Calculated properties

CrMgP2O7 (#5), As on the P site, doped with 25% arsenic; PBEsol+DMFT; largest lasting moment of a d shell in the paramagnet: 3.926 μB; largest instantaneous moment of a d shell: 3.965 μB
CuTa2O6 (copper(II) tantalate) (#44); GGA-PBEsol; net moment: 0.11 μB per atom
TbB6 (terbium hexaboride) (#221), La on the Tb site, site fraction 1/4; GGA-PBEsol (remark: doubtful); density of states within about 0.4 eV of the Fermi level: 0.732 states/eV per atom
InBa4O (#88), (001)-oriented surface, slab thickness = 4.5 Å; HSE06 (remark: doubtful: it includes the strain energy of another functional's geometry); surface energy: 0.32 J/m²
CaZr2Ir2 (Fmmm); WC; density of states within about 0.4 eV of the Fermi level: 0.662 states/eV per atom
InZnAuSc (#216), (110)-oriented surface, slab thickness = 4.7 Å; HSE06 (remark: doubtful: it includes the strain energy of another functional's geometry); surface energy: 0.92 J/m²
CuRh5Fe4 (#123), (101)-oriented surface, slab thickness = 11.7 Å; r²SCAN+rVV10; density of states within about 0.2 eV of the Fermi level: 0.440 states/eV per atom; spin polarisation near the Fermi level: -46.97 %; largest spin moment on one atom: 3.520 μB
NaAuO2 (sodium aurate) (#11), K on the Na site, site fraction 1/8; revTPSS (remark: doubtful: it includes the strain energy of another functional's geometry); substitution energy: 0.03 eV
V3GaN (Cmcm); GGA-PBEsol; density of states within about 0.4 eV of the Fermi level: 0.789 states/eV per atom
Cu2ThBa2Se5 (#12), (010)-oriented surface, slab thickness = 4.2 Å; HSE06; electron affinity: 2.45 eV
K2PtBr4 (potassium tetrabromoplatinate(II)) (#123), S on the Br site, site fraction 1/16; GGA-PBEsol; net spin moment of the cell: 1 μB
Sn2Pt2MnLi (#115); GGA-PBEsol; density of states within about 0.4 eV of the Fermi level: 0.556 states/eV per atom; spin polarisation near the Fermi level: -18.82 %; shear modulus (Hill average): 22.83 GPa; Young's modulus (Hill average): 63.72 GPa; largest spin moment on one atom: 3.719 μB; energy of mixing from LiPtSn and MnPtSn in the F-43m structure: 3.303 meV/atom
BeCd2SeTe2 (I-4m2); PET-OMat-S (machine-learned potential); shear modulus (Hill average): 19.66 GPa; Young's modulus (Hill average): 51.36 GPa; elastic constant C11: 72.79 GPa; elastic constant C12: 20.73 GPa; elastic constant C13: 36.27 GPa; elastic constant C33: 66.97 GPa
La2AlSi (P21/m), (110) surface, 10.0 Å film; GGA-PBEsol; work function: 2.82 eV
UCaLiF8 (#82), Mo on the U site, site fraction 1/4; HSE06 (remark: doubtful: it includes the strain energy of another functional's geometry); substitution energy: 7.50 eV
Pt3Nb (#11); r²SCAN; density of states within about 0.4 eV of the Fermi level: 0.473 states/eV per atom
Y2Ni2Ga (Immm), (100) surface, 8.3 Å film; GGA-PBEsol; density of states within about 0.2 eV of the Fermi level: 0.842 states/eV per atom
ScZrZn2 (P4/mmm); r²SCAN; energy of formation: -0.37 eV per atom
Pd2Cu7Sn3 (Imm2); r²SCAN (remark: doubtful: it includes the strain energy of another functional's geometry); energy of formation: -0.10 eV per atom
WRh3 (P63/mmc), Cu substituting for W, 1 in 6; r²SCAN+SOC; density of states within about 0.4 eV of the Fermi level: 0.799 states/eV per atom
Y2La2Ge2O (#139), Cl on the O site, site fraction 1/5; HSE06; substitution energy: 4.75 eV
RhNaRb2F6 (#225), (110)-oriented surface, slab thickness = 12.0 Å; N12 (remark: doubtful: it includes the strain energy of another functional's geometry); surface energy: 0.40 J/m²
CdNa4As2 (#166); r²SCAN; lattice constant a: 5.108 Å; lattice constant c: 26.28 Å
NbCrS5 (P21/m), sheet, 2 layers; HISS (remark: doubtful: the differences between the cells may be largely numerical noise or rounding); work function: 5.63 eV
Pd9Y2La (#123); r²SCAN+rVV10; density of states within about 0.4 eV of the Fermi level: 0.406 states/eV per atom
Cu4P4As7N (#1); r²SCAN; energy of mixing from CuPN2 and CuPAs2 in the I-42d structure: 104.2 meV/atom
Mg3HgS4 (Cmmm), neutral Mg vacancy (site 2 of 2), 32-atom cell; r²SCAN; calculated widest gap near the Fermi level: 1.224 eV; calculated gap between filled and empty levels: 0.000 eV
Bi2Al4O9 (Pbam), Zn substituting for Bi, 1 in 4; r²SCAN; net spin moment of the cell: 1 μB; largest spin moment on one atom: 0.165 μB
ordered Hf2Mo0.5W0.5Si2 (#83); PET-OMat-S (machine-learned potential); energy of formation: -0.74 eV per atom
AlY2N3 (#12); HSE06; mean distance from Y to its 6 nearest neighbours: 2.386 Å
filled β-Mn-type Pd2Mo3N, S on the N site, site fraction 1/4; optB88-vdW (remark: doubtful: it includes the strain energy of another functional's geometry); substitution energy: 1.17 eV
ordered Ag3In0.5Al0.5 (#123); r²SCAN; lattice constant a: 4.133 Å; lattice constant c: 8.198 Å